First-principles data

Os2CeB2 [Fddd, No. 70], no spin / DFT-r2SCAN / modulus of rigidity 61 GPa / E-modulus 166 GPa
TiHf2B6 [P63/mmc, No. 194] / DFT-r2SCAN / modulus of rigidity 253 GPa / E-modulus 571 GPa
Ir2EuP2 [P3221, No. 154] / DFT-r2SCAN / modulus of rigidity 55 GPa / E-modulus 146 GPa
NbTiLaO6 [P312, No. 149] / DFT-r2SCAN / modulus of rigidity 56 GPa / E-modulus 148 GPa
AlCr3Si5 [C2, No. 5] / DFT-PBE / modulus of rigidity 145 GPa / E-modulus 345 GPa
LaBi2O4I [P4/mmm] / r²SCAN+rVV10 / modulus of rigidity 39 GPa / E-modulus 98 GPa
TaPt2 [I4/mmm], no spin / DFT-PBE / modulus of rigidity 74 GPa / E-modulus 202 GPa
BeLiN [P21/c, No. 14] / r²SCAN+rVV10 / modulus of rigidity 71 GPa / E-modulus 173 GPa